[HSE06-D3(BJ)//r2SCAN+rVV10] H-precovered Si(001)-(2×1), reaction site excepted, with one Ga atom in the subsurface directly under the site, reaction Ge2H6(g) → GeH3* + GeH3* (dissociative adsorption) at the two atoms of one dimer (bare Si and bare Si), surface cell area 2.36 nm² (remark: r2SCAN+rVV10 missed its lab check on barriers; other bonds change too; the product isn't quite the equation's): reverse barrier = 0.84 eV
[harmonic transition-state theory on RPBE//rev-vdW-DF2] the reaction SiI3N(C(CH3)(NCH3))(CH3)* → Me-amd* + SiI3* on Ni-terminated δ-Ni2Si(100) (axes b < a < c), Me-amd: N,N'-dimethylacetamidinate (remark: a lower, chelated state may have been missed; the path may rise further; only an estimate, as no saddle converged; further bonds break past the saddle): log10 of the forward rate constant in s⁻¹ (200 °C) = 11.1, log10 of the forward rate constant in s⁻¹ (300 °C) = 11.4, log10 of the forward rate constant in s⁻¹ (400 °C) = 11.6
[LAK + Boltzmann transport with a constant mean free path] IrCa5 (Pnma, #62), r2SCAN-relaxed structure, c < a < b (remark: the same calculation in r2SCAN missed its lab check): ordinary weak-field Hall coefficient at 295 K (negative if electron-like) (field along a) = -8.96 ×10⁻¹⁰ m³/C, ordinary weak-field Hall coefficient at 295 K (negative if electron-like) (field along b) = -4.53 ×10⁻¹⁰ m³/C, ordinary weak-field Hall coefficient at 295 K (negative if electron-like) (field along c) = -5.42 ×10⁻¹⁰ m³/C, ordinary weak-field Hall coefficient at 295 K (negative if electron-like) (averaged over directions) = -6.31 ×10⁻¹⁰ m³/C
[r2SCAN + T-matrix and Boltzmann transport] GaInZnO4 (R3m, #160), phosphorus atom occupying an indium lattice site, ordered structure, +2 charge state, defect concentration 1×10²⁰ cm⁻³, 300 K, RTA, electron-phonon scattering neglected (remark: this method missed its lab check on dopants that give free carriers; the defect's scattering is probably a little low; the real, disordered material conducts heat much less well): phonon frequency (below which 50% of the heat is carried) = 1.4 THz, phonon mean free path (below which 50% of the heat is carried) = 250 nm
[TASK] CrB-type ScSi (remark: not checked against measurements): product ρλ of resistivity and mean free path (constant mean free path, along a) = 45.7 ×10⁻¹⁶ Ω m², product ρλ of resistivity and mean free path (constant mean free path, along b) = 31.1 ×10⁻¹⁶ Ω m², product ρλ of resistivity and mean free path (constant mean free path, along c) = 7.02 ×10⁻¹⁶ Ω m², product ρλ of resistivity and mean free path (constant mean free path, averaged over directions) = 15.3 ×10⁻¹⁶ Ω m²
[r2SCAN+rVV10] polar orthorhombic ZrO2 (space group Pca2₁), (011) film, -1% epitaxial strain (remark: not checked against measurements): lattice constant a = 5.218 Å, lattice constant b = 5.063 Å, lattice constant c = 5.077 Å
[r2SCAN ΔSCF] low quartz (SiO2), boron atom occupying a silicon lattice site, charge -1, atom: Si with 4 O at 1.58 to 1.64 Å, 2.9 Å from the defect (remark: such values missed their lab check; the frozen core may make Si's shifts 10 to 20% too large): core-level Si 2p binding-energy shift (relative to the perfect crystal) = -1.22 eV, initial-state part of the Si 2p shift (relative to the perfect crystal) = -1.19 eV, final-state (screening) part of the Si 2p shift (relative to the perfect crystal) = -0.03 eV
[DFT-HSE06] interstitial-type O defect near the boundary of non-crystalline HfO2 on non-crystalline SiO2, 0.7 Å into the amorphous SiO2 from interface 2, bonded to 1 Hf + 1 Si at charge 0, bonded to 2 Hf + 1 Si at charge -2, Fermi level at the VBM of amorphous HfO2, against O2 molecules (remark: one site in one model; its depth differs with its charge; not checked against measurements): formation energy (charge -1) = 2.68 eV, formation energy (charge -2) = 4.32 eV
[r2SCAN ΔSCF on r2SCAN+rVV10 geometries] p(2×2) asymmetric-dimer reconstruction of clean Si(100), Cl atom (bonded to Si of the surface) of reacted SiMeCl3 (split into CH3Cl2Si (on Si) and Cl (on Si)), areal coverage of 0.85 per square nanometer (remark: not checked against measurements; other products may be lower): core-level Cl 2p3/2 binding-energy shift (relative to Cl bonded to Si in gaseous SiMeCl3) = -2.19 eV, initial-state part of the Cl 2p3/2 shift (relative to Cl bonded to Si in gaseous SiMeCl3) = -0.04 eV, final-state (screening) part of the Cl 2p3/2 shift (relative to Cl bonded to Si in gaseous SiMeCl3) = -2.15 eV
[DFT-r2SCAN] a-InZnO (In:Zn = 1:1), H atom (neighbours Zn at 1.72 Å (which has 4 O), Zn at 1.78 Å (4 O), In at 2.43 Å (5 O); nearest O at 2.49 and 2.52 Å) at interstitial H (charge 0; as H on metal; nearest metals Zn at 1.7 Å, Zn at 1.8 Å, In at 2.4 Å, Zn at 3.2 Å and In at 3.3 Å) (remark: a learned potential made the glass; the structure isn't a minimum in HSE06; this form is never the stable one in HSE06): isotropic ¹H hyperfine coupling = 463 MHz, principal ¹H hyperfine value (smallest in size) = 462 MHz, principal ¹H hyperfine value (middle in size) = 463 MHz, principal ¹H hyperfine value (largest in size) = 464 MHz
[rev-vdW-DF2//r2SCAN+rVV10] Mo (110), bare, MoCl5 adsorbed on a full inhibitor layer of pyrrole (bound by pyrrole → C4H4N* + ½ H2; 4.6 per nm²), less one molecule per cell,, 1.54 nm² surface unit cell (remark: not checked against measurements; the inhibitors move aside, over an unknown barrier): molecular adsorption energy (negative if bound) = -2.95 eV
[r2SCAN on r2SCAN+rVV10 geometries] bare (10-10) face of AlN, F atom (bonded to Al of the surface) of reacted CF2 (split into CF (on Al and N) and F (on Al)), areal coverage of 1.08 per square nanometer (remark: other products may be lower): Bader charge of F (ground state) = -0.87 e, Bader charge of F (with the core hole, counting its charge) = -0.01 e, adsorbate's gain of Bader electrons with the core hole (which overstates the charge transfer) = 0.11
[rev-vdW-DF2] SiI3N(CH3)2 adsorbed on Si-terminated hexagonal MoSi2(10-11) (remark: this method missed its lab check): adsorption energy (negative if bound) = -0.86 eV, formation energy (against CH4(g), NH3(g), SiH4(g), HI(g) and H2(g)) = -1.52 eV
[B3LYP-D4/C-PCM with no outer waters] [MoO3(C6H4NO2)(H2O)]⁻(aq), distorted octahedral, singlet, ligand bound by 1 carboxyl O and 1 ring N; ligand, in any protonation state: picolinate: bond length from Mo to the ligand's carboxyl O = 2.164 Å, bond length from Mo to the ligand's ring N = 2.340 Å, shortest bond length from Mo to oxo = 1.735 Å, longest bond length from Mo to oxo = 1.745 Å, bond length from Mo to water = 2.455 Å
[DFT-r2SCAN] amorphous InGaZnO_x (In/Ga/Zn molar ratio 2/1/1), O atom (bonded to 1 In, 1 Ga and 1 Zn at 1.82 to 2.15 Å), quenched sample no. 1, free of defects (remark: such values missed their lab check; a learned potential made the glass): quadrupole coupling C_Q of ¹⁷O = 3.75 MHz, field-gradient asymmetry η = 0.66
[a collision-limit estimate on r2SCAN-D4//PBE0-D3(BJ) with Lindemann falloff] the gas-phase reaction HfF3 → HfF2 + F (remark: not checked against measurements): log10 of an upper bound on the rate constant in s⁻¹ (300 °C, in 100 Pa of N2) = -46.7